formula, symmetry, system, functional, remark, result
the gas-phase reaction MoO2Br2 + Si(OH)3(Si(OH)3) → MoO2(Si(OH)3)Br + SiBr(OH)3, -, "second reactant: a molecular model of an oxygen vacancy, which is an Si-Si bond; surface modeled: silica", PW6B95-D3(BJ)//ωB97X-D3(BJ) (ωB97X-V for some structures), "not checked against measurements; another of the model's groups binds in the highest saddle, which may lie too low; a far lower saddle may exist", enthalpy barrier at 298 K with respect to the free reactants on the singlet potential energy surface 68.6 kJ/mol
zinc-blende GaAs, F-43m, "Cr on Ga's site, charge 0, spin 3/2, about C3v symmetry, nucleus: As with 3 Ga at 2.44 to 2.47 Å and 1 Cr at 2.46 Å, 2.46 Å from the atom with the most spin, mean of 3 alike", DD-PBE0 on HSE06 geometries, the isotropic part lacks core polarization, ⁷⁵As isotropic hfcc -35.2 MHz; ⁷⁵As dipolar hyperfine coupling A_dip (A∥ = A_iso + 2A_dip) -13.4 MHz